[HSE06] cubic GaN (remark: doubtful: it includes the strain energy of another functional's geometry): formation energy per atom = -0.59 eV atom⁻¹; vs experiment: GaN (P63mc): formation enthalpy = -37.7 kcal/mol (standard heat of formation extracted from N2 equilibrium pressure curve, equilibrium N2 pressure)
[r²SCAN] antiperovskite Mg3NAs (Pm-3m): formation energy per atom = -0.89 eV atom⁻¹